{"compound": "SrPbTiSnO6", "space_group": "R3m", "system": "+0.75% uniaxial strain along [0001]", "method": "DFT (PBE)", "a-axis length [Å]": 5.692, "cell length c [Å]": 14.18, "mass density [g cm⁻³]": 6.982, "mean NN distance [Å]": 2.131, "minimum first-shell coordination distance d_min of Sr [Å]": 2.796, "d_max from Sr to its first coordination shell [Å]": 2.959}
{"compound": "Cs2TiF6", "space_group": "P-3m1", "method": "DFT (PBE)", "remark": "doubtful", "orientationally averaged effective hole mass (harmonic average) [m0]": 4.054}